gaseous PH2(SiMe3) (name: (trimethylsilyl)phosphine) was studied in binary-encounter-Bethe (BEB) theory on G0W0 levels//ωB97X-D3(BJ) (remark: not checked against measurements), where its total ionization cross section at an incident electron energy of 70 eV equals 18.0 Å², its total ionization cross section at an incident electron energy of 100 eV equals 17.0 Å², its total ionization cross section at an incident electron energy of 200 eV equals 12.8 Å², its total ionization cross section at an incident electron energy of 500 eV equals 7.26 Å² and its total ionization cross section at an incident electron energy of 1000 eV equals 4.33 Å².

Within binary-encounter-Bethe (BEB) theory on G0W0 levels//ωB97X-D3(BJ), gaseous InCl2 (name: indium dichloride) (remark: not checked against measurements) is found to have a total ionization cross section at an incident electron energy of 70 eV of 11.2 Å², a total ionization cross section at an incident electron energy of 100 eV of 10.8 Å², a total ionization cross section at an incident electron energy of 200 eV of 8.55 Å², a total ionization cross section at an incident electron energy of 500 eV of 5.09 Å² and a total ionization cross section at an incident electron energy of 1000 eV of 3.11 Å².